Relaxed structures from a DFT study of the gas-phase ligand exchange TaHI4 + SiH4 → TaH2I3 + SiH3I

They can include metastable forms and fragments. Learned potentials proposed many of the starting structures.

The products' complex (5 H, 4 I, 1 Si and 1 Ta atoms, singlet), relaxed in ωB97X-D3(BJ):
11
pbc="F F F"
Ta 0.695 -1.566 -0.04
H 0.17 -1.102 1.553
I 0.534 -0.972 -2.617
I -0.469 -3.844 0.236
I 1.377 1.244 0.388
I 3.191 -1.821 0.797
Si -0.901 2.04 -0.03
H -1.752 1.507 1.05
H -0.82 3.518 0.034
H -1.286 1.576 -1.375
H -0.74 -0.58 0.005
